DFT results

r²SCAN predicts that a Na_{Hf} center in m-HfO2 (net spin moment: 1 μB for charge 0, 0 μB for charge -1, metastable defect configuration for charge -1) (remark: such energies were too low in their lab check) has an Eem^vert (e⁻ capture, initial q = 0) of 2.27 eV.